Calculated properties

N₂H₄ on the (110) surface of molybdenum precovered with 2.7 CH₂CHCH₂ species per nm², lateral cell area: 1.12 nm² by rev-vdW-DF2 → nearest surface Mo distance from adsorbate N 2.29 Å, longest intra-adsorbate N-H bond length 1.04 Å, r(N–N) within the adsorbate 1.46 Å